Within transition-state theory on PBEsol with r2SCAN+rVV10's prefactor, a single Fe adatom at a close-packed step of Ir(100) (remark: the same calculation in r2SCAN+rVV10 missed its lab check on barriers; the prefactor is assumed, and may be tenfold off) is found to have an exchange rate per path for step descent at 25 °C of 2.7e-16 s⁻¹, an exchange rate per path for step descent at 100 °C of 1.3e-10 s⁻¹, an exchange rate per path for step descent at 250 °C of 0.00036 s⁻¹ and an exchange rate per path for step descent at 400 °C of 1.4 s⁻¹.
a single Mo adatom at a triangular-microfacet step edge (B step) on the (111) face of Ag was studied in transition-state theory on PBEsol with r2SCAN+rVV10's prefactor (remark: the same calculation in r2SCAN+rVV10 missed its lab check on barriers; the adatom is metastable, as it's lower once it enters or rearranges the surface; the prefactor is assumed, and may be tenfold off), where its exchange rate per path for step descent at 25 °C equals 5.4e+10 s⁻¹.